{"formula": "Mo3Ta", "sg": "P4/mmm", "case": "V_Mo (q = 0) center (site 3 of 4), 32-atom cell", "xc": "PBEsol", "mean density of states in a window of roughly ±0.4 eV centred on EF [states/eV per atom]": 0.682}
{"formula": "Ag4Au4Pd(001) surface", "sg": "I4/mmm", "case": "4.0 Å film", "xc": "PBEsol", "surface energy γ [J/m²]": 1.3}